Computed values

r²SCAN predicts that the barium copper arsenide BaCuAs (#194) has a ρ of 6.08 g/cm^3, a decomposition energy ΔEd (compound minus competing phases) of -38 meV/atom, a cohesive energy of 3.84 eV per atom and a DOS at EF of 0.059 per eV per atom.
r²SCAN gives YGa3S6 (R3) a cell volume per atom of 23 A^3/atom.
r²SCAN gives In2Ti3TeO12 (#1) a cell volume per atom of 11 A^3/atom.
r²SCAN+rVV10 predicts that the rubidium thallium sulfide RbTl5S3 (#8) has a cell volume per atom of 30 A^3/atom.
r²SCAN gives the nickel platinum telluride NiPtTe (#62) a ρ of 12.70 g/cm^3, a decomposition energy ΔEd (compound minus competing phases) of 180 meV/atom, a cohesive energy of 4.29 eV per atom and a DOS at EF of 0.45 per eV per atom.
r²SCAN predicts that Zr2I3Br3 (#189) has a net magnetization of 0.0 Bohr magnetons per atom.
r²SCAN+rVV10 gives Rb3CuCl5 (C2/c) a cell volume per atom of 29 A^3/atom.
r²SCAN predicts that the rubidium lithium titanium oxide RbLi3TiO4 (#2) has a ρ of 3.15 g/cm^3, a decomposition energy ΔEd (compound minus competing phases) of 34 meV/atom and a cohesive energy of 4.87 eV per atom.